{"formula": "spinel-type Li2MoO4", "xc": "PBE", "shear modulus (Hill average) [GPa]": 36.11, "Young's modulus (Hill average) [GPa]": 91.39, "elastic constant C11 [GPa]": 100.4, "elastic constant C12 [GPa]": 47.25, "elastic constant C44 [GPa]": 44.36}